DFT results

HSE06 + transition-state theory with a kT/h prefactor run on V_O near the nitrided SiO2/polar-face 4H-SiC interface, 2.3 Å into the amorphous SiO2 from interface 1, the Si face, (0001), of 4H-SiC against nitrided SiO2, total charge 0, reaction: among the atoms of Si-Si + HF, a step that breaks Si-Si and F-H and forms Si-H, Si-H and Si-F (remark: one path at one site in one model; a more direct path may be much lower; not checked against measurements) finished: log10 of the zero-point-corrected forward rate per second (at 125 °C) = -5.9, log10 of the zero-point-corrected forward rate per second (at 400 °C) = 2.0, log10 of the zero-point-corrected reverse rate per second (at 125 °C) = -3.7, log10 of the zero-point-corrected reverse rate per second (at 400 °C) = 3.3
HSE06 on r2SCAN geometries run on gallium phosphide (No. 216), Ga knock-on, bonded to 4 P, 144-atom cell at 0 K, kicked about 3° off [-1-1-1], 68° from pointing at a bonded neighbour, on a line that passes 2.1 Å from the P atom 4.0 Å ahead, one trajectory after a recoil of 9.95 eV (remark: not checked against measurements) finished: potential energy over the perfect crystal's (at the trajectory's highest frame) = 9.02 eV
r2SCAN+rVV10 run on antipolar Pbca Hf0.5Zr0.5O2 (001) slab in vacuum (6 cation layers), indexed on a 10.0 × 5.2 × 5.1 Å cell, Hf and Zr in alternate planes, bare, doped with 1 Si for Hf per 53 Å² cell, dopants in the middle layers (remark: not checked against measurements) finished: mean change on doping in the bond vectors of cation layer 1 (counted from the surface, mean of both faces) = 0.05 Å, mean change on doping in the bond vectors of cation layer 2 (counted from the surface, mean of both faces) = 0.12 Å, mean change on doping in the bond vectors of cation layer 3 (counted from the surface, mean of both faces) = 0.18 Å
one-shot HSE06 on r2SCAN+rVV10 orbitals and geometries run on free-standing (110)-cut membrane of rutile-structured SnO2 (P42/mnm) comprising 2 cationic layers, bare (remark: not checked against measurements; the k-mesh can miss a band edge) finished: ionisation energy (mean of both faces) = 8.97 eV, electron affinity (mean of both faces) = 6.22 eV, theoretical band gap (counting any surface states) = 2.7 eV
DD-r2SCAN run on wurtzite aluminum nitride (No. 186), S(N)–Ge(Al), in its lowest form at each charge (remark: the pair may not be bound; not checked against measurements) finished: transition level above valence band (+2/0) = 4.46 eV, pressure coefficient of the transition level's height above the valence band (+2/0) = 13 meV/GPa, pressure coefficient of the transition level's depth below the conduction band (+2/0) = 30 meV/GPa
r2SCAN+rVV10//rev-vdW-DF2 run on loss of H from Ir(acac)(CO)2* to give Ir(CH3C(O)CC(CH3)O)(CO)2* and H* on Ir(111) precovered by C2H5 at 5.0 per nm², 1.61 nm² cell, acac: acetylacetonate (remark: the same calculation in rev-vdW-DF2 missed its lab check on clean surfaces' barriers; the barrier may be too low, as DFT didn't follow the whole path; DFT didn't follow the whole path) finished: activation barrier from the adsorbed reactant = 2.09 eV, energy of the transition state relative to the gas-phase reactant = 0.05 eV
r2SCAN+rVV10 run on a single Re adatom on Ti(0001) (remark: this method missed its lab check on barriers) finished: hopping diffusion barrier in the easiest direction = 0.208 eV
PBE0-D3(BJ)//ωB97X-D3(BJ) run on gas-phase conversion of SiH2Cl2 to SiHCl2SCH3 via protonolysis by CH3SH with release of H2 finished: reaction enthalpy at 298 K = -56.3 kJ/mol